Calculated properties

With DFT (PBEsol), we obtain for YNbO4 (P2/c) a wavenumber of the lowest-lying optical phonon at the Brillouin zone centre (negative if imaginary) of 142.7 1/cm. Calculations on the (101) face of ZnRh₅ (P4/mmm) (10.5 Å thin film) with r2SCAN meta-GGA yield a density of states within about 0.2 eV of the Fermi energy of 1.316 states/eV per atom. With r2SCAN+SOC, we obtain for W substituting for Ti in MoSi2-type Ti2Pd (I4/mmm) (1 in 18) (remark: doubtful) a ΔE_sub of 1.33 eV. With r2SCAN+D3(BJ)-ATM, we obtain for an aluminum atom occupying a mercury lattice site (site 1 of 2) in Hg₂Cd₄SSe₅ (R3) (1 of 4 replaced) a ΔE_sub of -0.87 eV. With DFT (PBEsol), we obtain for a substitutional lead atom (site 1 of 2) in Ge (P4₃2₁2) (1 of 48 replaced) a ΔE_sub of 0.85 eV. Calculations on a neutral missing antimony atom (site 2 of 3) in Sb₃AsTe₃ (C2/m) (supercell of 42 atoms) with r2SCAN+D3(BJ) yield an average outward breathing displacement of the defect's nearest neighbours of -0.070 Å and a maximum displacement of a host atom from its unrelaxed position of 0.230 Å. Calculations on the (010) face of Zn₅Rh₆B (Immm) (8.9 Å thin film) with HISS yield a density of states within about 0.2 eV of the Fermi energy of 0.316 states/eV per atom. With DFT (PBEsol), we obtain for Nb₂Ti₄CN₅ (C2/m) a density of states within about 0.4 eV of the Fermi energy of 0.401 states/eV per atom.